Computed values

Ga2 Ge1 Po1 in I$\bar{4}$2d, no. 122
functional: r2SCAN+rVV10
g(E$_F$): 0.001 per eV per atom

Al4 Ca1 Cu2 in Pnma, no. 62
functional: DFT-r2SCAN
g(E$_F$): 0.32 per eV per atom

Au3 Te4 Zr1 in P$\bar{4}$3m, no. 215
functional: r2SCAN+rVV10
g(E$_F$): 0.49 per eV per atom

Se6 Sn3 Te1 in P2$_1$/m, no. 11
functional: r2SCAN+rVV10
g(E$_F$): 0.006 per eV per atom

Gd1 Ni2 O4 in Fd$\bar{3}$m, no. 227
functional: r2SCAN+U
g(E$_F$): 0.52 per eV per atom

I2 P1 Zr2 in P$\bar{3}$m1, no. 164
functional: r2SCAN+rVV10
g(E$_F$): 0.23 per eV per atom

As2 Ni6 Sb4 Sr3 in Immm, no. 71
functional: DFT-r2SCAN
g(E$_F$): 0.51 per eV per atom

Ni4SiB in Pnma
functional: DFT-r2SCAN
g(E$_F$): 0.49 per eV per atom

Fe1 Zn3 in Pm$\bar{3}$m, no. 221
functional: DFT-r2SCAN
g(E$_F$): 0.35 per eV per atom

Se1 Sn1 Te1 in Pmn2$_1$, no. 31
functional: r2SCAN+rVV10
g(E$_F$): 0.11 per eV per atom

Rh1 Ru3 in Pmm2, no. 25
functional: DFT-r2SCAN
g(E$_F$): 0.86 per eV per atom

Ag1 As3 La2 Ni4 in P$\bar{4}$m2, no. 115
functional: DFT-r2SCAN
g(E$_F$): 0.47 per eV per atom